HSE06 gives the TiNi2Cu (001) surface (Pmmn, no. 59) (d_slab = 13.1 Å) a density of states within about 0.2 eV of the Fermi energy of 0.434 states/eV per atom.
optB88-vdW predicts that WPd5Cu4 (P4/mmm, no. 123) has a density of states within about 0.2 eV of the Fermi energy of 0.584 states/eV per atom.
HISS gives the Zr8Sn (110) surface (I4/mmm, no. 139) (d_slab = 20.4 Å) a density of states within about 0.2 eV of the Fermi energy of 1.108 states/eV per atom.
GGA-PBEsol predicts that RhCo (I41/amd) has a density of states within about 0.2 eV of the Fermi energy of 1.626 states/eV per atom, a ⟨v_F⟩ of 2.848 10⁵ m/s, a spin polarization ratio near the Fermi energy of -4.41 %, a G_VRH of 122.0 GPa, a Young's modulus (Voigt–Reuss–Hill average) of 310.1 GPa and an elastic stiffness constant C11 of 306.3 GPa.
HSE06 gives the ordered CoIn0.2Al0.8 (110) surface (P4/mmm, no. 123) (d_slab = 6.0 Å) a density of states within about 0.2 eV of the Fermi energy of 0.352 states/eV per atom.
vdW-DF3-opt2 predicts that the Hf2TiNi2 (001) surface (Immm, no. 71) (d_slab = 4.2 Å) has a density of states within about 0.2 eV of the Fermi energy of 1.432 states/eV per atom.
SG4 gives the (001) surface of La2NiAgZn (P21/m) (20.7 Å film) a density of states within about 0.2 eV of the Fermi energy of 0.781 states/eV per atom.
r2SCAN+rVV10 predicts that Zr5Ru4Ni (P4/mmm) has a density of states within about 0.2 eV of the Fermi energy of 0.581 states/eV per atom.